First-principles data

According to r2SCAN, Fe5Pt4Au in P4/mmm has a bulk modulus of 204 GPa.